Computed values

## Hf2SnSiO8 (I-4m2), +4.5% biaxial strain in the (100) plane, other dimensions held
PBE0@PBE results
calculated Eg^dir: 5.232 eV

## SnSi2O6 (C2, No. 5), under an applied pressure of 9 GPa
DFT (PBE) results
harmonic mean of the directional hole effective masses: 2.658 m0